* Mn2Ir9Rh (space group No. 123), zinc on the rhodium site (Zn_{Rh}), 1 in every 4 substituted: r²SCAN (remark: doubtful) net spin magnetisation per cell 19.31 μB
* CsLiSeO4 (space group No. 216), neutral vacancy on the lithium sublattice (V_{Li}), supercell of 56 atoms: r²SCAN net spin magnetisation per cell 1 μB, largest atomic spin magnetic moment 0.075 μB
* tetragonal SrTiO3 (space group I4/mcm), N substituting for O (6-fold site), 4.17% N: GGA-PBEsol net spin magnetisation per cell 1.001 μB, largest atomic spin magnetic moment 0.358 μB
* Mg3V2O8 (space group Cmce), Sn substituting for V, 1 in 4: r²SCAN net spin magnetisation per cell 1 μB, largest atomic spin magnetic moment 0.359 μB
* BaNb2O6 (space group No. 55), germanium on the oxygen site (Ge_{O}) (site 3 of 3), 8.33% Ge doping: HLE17 (remark: doubtful: the moment doesn't fit the electron count, so bands are partly filled on this k-mesh) net spin magnetisation per cell 1.17 μB, largest atomic spin magnetic moment 0.251 μB
* alpha-La2W2O9, molybdenum on the lanthanum site (Mo_{La}) (site 1 of 2), 1 in every 4 substituted: r²SCAN net spin magnetisation per cell 3 μB, largest atomic spin magnetic moment 1.736 μB
* PbFCl-type CaHCl, lutetium on the calcium site (Lu_{Ca}), 1 in every 8 substituted: r²SCAN net spin magnetisation per cell 1 μB, largest atomic spin magnetic moment 0.164 μB
* Np4SO3 (space group Pm-3m), Ta substituting for Np (next to 4 O and 2 S), 25% Ta: HSE net spin magnetisation per cell 11.69 μB, largest atomic spin magnetic moment 3.310 μB
* Nb2MoO8 (space group No. 1), zirconium on the niobium site (Zr_{Nb}) (site 2 of 2), 1 in every 6 substituted: optB88-vdW (remark: doubtful) net spin magnetisation per cell 0.054 μB, largest atomic spin magnetic moment 0.009 μB
* PbGeI4 (space group No. 12), aluminum on the lead site (Al_{Pb}), 16.7% Al doping: BEEF-vdW net spin magnetisation per cell 0.999 μB, largest atomic spin magnetic moment 0.231 μB
* In2GaSe2S (space group No. 156), bromine on the selenium site (Br_{Se}) (site 2 of 4), 1 in every 16 substituted: r2SCAN+D3(BJ) (remark: doubtful: the moment doesn't fit the electron count, so bands are partly filled on this k-mesh) net spin magnetisation per cell 0.778 μB, largest atomic spin magnetic moment 0.069 μB
* ZnS (space group P3m1), Sn substituting for S (site 8 of 8), 1 in 24: vdW-DF2 (remark: doubtful) net spin magnetisation per cell 0.113 μB, largest atomic spin magnetic moment 0.030 μB
* In2GaAl3N6 (space group Pm), Si substituting for N (site 2 of 6), 16.7% Si: GGA-PBEsol (remark: doubtful) net spin magnetisation per cell 0.238 μB, largest atomic spin magnetic moment 0.089 μB
* ordered Cd0.75Zn0.25S (space group No. 38), neutral vacancy on the cadmium sublattice (V_{Cd}) (site 1 of 2), supercell of 32 atoms: r2SCAN+D3(BJ) (remark: doubtful: the moment doesn't fit the electron count, so bands are partly filled on this k-mesh) net spin magnetisation per cell 1.605 μB, largest atomic spin magnetic moment 0.262 μB
* ordered Ga0.25Al0.75As0.5Sb0.5 (space group No. 115), neutral antimony-on-gallium antisite (Sb_{Ga}), supercell of 32 atoms: GGA-PBEsol (remark: doubtful) net spin magnetisation per cell 0.234 μB, largest atomic spin magnetic moment 0.022 μB
* VPd3 (space group Pm-3m), Cd substituting for V, 1 in 8: r2SCAN+D3(BJ)-ATM (remark: doubtful) net spin magnetisation per cell 9.425 μB
* CaAl2O4 (space group P21/m), Mo substituting for Ca, 1 in 4: r2SCAN+D3(BJ)-ATM net spin magnetisation per cell 4 μB, largest atomic spin magnetic moment 2.407 μB
* Mg2SiO4 (space group No. 164), manganese on the magnesium site (Mn_{Mg}) (site 1 of 2), 1 in every 12 substituted: vdW-DF-cx net spin magnetisation per cell 5 μB, largest atomic spin magnetic moment 4.658 μB
* CaScCuSe3 (space group No. 63), nickel on the copper site (Ni_{Cu}), 1 in every 6 substituted: r²SCAN net spin magnetisation per cell 1 μB, largest atomic spin magnetic moment 0.812 μB
* ordered In0.25Al0.75P0.5As0.5 (space group No. 115), beryllium on the aluminum site (Be_{Al}) (next to 2 As and 2 P), 1 in every 12 substituted: optB86b-vdW (remark: doubtful) net spin magnetisation per cell 0.278 μB, largest atomic spin magnetic moment 0.031 μB
* NiHgF6 (space group No. 148), neutral lithium in an interstitial position (Li_{i}), supercell of 32 atoms: r²SCAN net spin magnetisation per cell 1 μB, largest atomic spin magnetic moment 0.351 μB
* ordered Cs0.5Rb0.5Te0.5Se0.5 (space group No. 156), arsenic on the tellurium site (As_{Te}), 1 in every 9 substituted: r2SCAN+rVV10 net spin magnetisation per cell 1 μB, largest atomic spin magnetic moment 0.332 μB
* Sc4C3 (space group I-43d), F substituting for C, 1 in 12: N12 (remark: doubtful: a missing or small moment may come from starting with too little spin, or none) net spin magnetisation per cell 0.082 μB, largest atomic spin magnetic moment 0.006 μB
* ordered InSe0.5S0.5 (space group No. 156), arsenic on the selenium site (As_{Se}) (site 2 of 3), 1 in every 9 substituted: r2SCAN+D3(BJ) net spin magnetisation per cell 1 μB, largest atomic spin magnetic moment 0.295 μB